Computed values

DD-RSH-CAM predicts that Re on Sc's site in ScAl7N8 (Cm) (an ordered alloy) (remark: spin-orbit coupling matters here, and is left out; less sure for a partly filled d or f shell) has an E(3+/2+) - E_VBM of 1.23 eV, an E_CBM - E(3+/2+) of 4.79 eV, an E(2+/+) - E_VBM of 3.13 eV, an E_CBM - E(2+/+) of 2.88 eV, an E(+/0) - E_VBM of 3.99 eV and an E_CBM - E(+/0) of 2.02 eV. rev-vdW-DF2 predicts that Y_S in free-standing monolayer 2H-MoS2 (remark: such values missed their lab check) has an E(+/0) - E_VBM of 0.33 eV, an E_CBM - E(+/0) of 1.40 eV, an ε(+1/0) vs. vacuum of -5.83 eV, an E(0/-) - E_VBM of 1.39 eV, an E_CBM - E(0/-) of 0.34 eV and an ε(0/-1) vs. vacuum of -4.77 eV. DD-r2SCAN predicts that Hg_{Ga} in gallium nitride (in its lowest form at each charge) (remark: not checked against measurements) has an E(+/0) - E_VBM of 0.46 eV, a pressure dependence of the (+1/0) level above EV, d(ET − EV)/dP of -4 meV/GPa and a d(EC − ET)/dp, +1/0 level of 42 meV/GPa. HSE06 on r2SCAN geometries predicts that interstitial Ga in H-free amorphous SiOC at 9% C (mean over cells' lowest sites) (remark: not checked against measurements; the glass is a bond-switching model) has an E(+/0) - E_VBM of 3.91 eV. DD-r2SCAN gives a nearest-neighbor H_{i}–O_{C} pair in 4H-silicon carbide (in its lowest form at each charge) (remark: its two charges lie on unlike sites or axes; not checked against measurements) an E(+/-) - E_VBM of 3.09 eV, a pressure dependence of the (+1/-1) level above EV, d(ET − EV)/dP of 6 meV/GPa and a d(EC − ET)/dp, +1/-1 level of -3 meV/GPa. r2SCAN meta-GGA gives P on Si's site next to a vacancy of O in α-quartz SiO2 (P3221) (net spin 1 μB at charge 0 and 0 μB at charge -1, in a metastable form at charge -1) (remark: this method missed its lab check) an E(0/-) - E_VBM of 5.30 eV and an E_CBM - E(0/-) of 1.31 eV. DD-RSH-CAM predicts that C_{i} in α-germanium selenide (remark: a lower state may be missing; not converged with the cell's size; a charge may not be stable; this method missed its lab check) has an E(+/0) - E_VBM of 0.34 eV and an E_CBM - E(+/0) of 0.95 eV. HSE06 hybrid DFT predicts that a nearest-neighbor H_{i}–C_{O} pair in monoclinic hafnium oxide (P21/c) (in its lowest form at each charge) (remark: its two charges lie on unlike sites or axes; not checked against measurements) has an E(+/-) - E_VBM of 2.88 eV, a pressure dependence of the (+1/-1) level above EV, d(ET − EV)/dP of 12 meV/GPa and a d(EC − ET)/dp, +1/-1 level of -12 meV/GPa. dielectric-dependent range-separated hybrid r2SCAN gives Re on Zr's site in free-standing monolayer 1T-ZrS2 (remark: such values missed their lab check) an E(-/2-) - E_VBM of 2.62 eV, an E_CBM - E(-/2-) of 0.24 eV and an ε(-1/-2) vs. vacuum of -4.89 eV. r2SCAN meta-GGA predicts that oxygen interstitial in melt-quenched amorphous InGaZnO4 (3 K/ps) (at a site where it rests at charge 0 as a peroxide ion, with O bonded to Zn at 1.97 Å, Ga at 2.11 Å, In at 2.29 Å, and O bonded to Zn at 2.08 Å, Zn at 2.14 Å) (remark: a learned potential made the glass; not checked against measurements, and a related check on crystals missed; one site in one model; includes a lasting rearrangement of the glass) has an E(0/2-) - E_VBM of 0.63 eV. HSE06 (relaxed in HSE06) predicts that interstitial oxygen in amorphous indium gallium zinc oxide (In:Ga:Zn = 2:1:1) (at a site where it rests at charge 0 as a peroxide ion, with O bonded to Zn at 2.09 Å, Zn at 2.13 Å, In at 2.36 Å, and O bonded to Ga at 1.95 Å, Zn at 2.08 Å, In at 2.36 Å) (remark: a learned potential made the glass; not checked against measurements, and a related check on crystals missed; one site in one model; includes a lasting rearrangement of the glass) has an E(0/2-) - E_VBM of 1.44 eV. r2SCAN meta-GGA predicts that a nearest-neighbor V_{N}–Mg_{Al} pair in aluminum nitride (in its lowest form at each charge) (remark: not checked against measurements) has an E(2+/+) - E_VBM of 0.60 eV, a pressure dependence of the (+2/+1) level above EV, d(ET − EV)/dP of -29 meV/GPa and a d(EC − ET)/dp, +2/+1 level of 71 meV/GPa.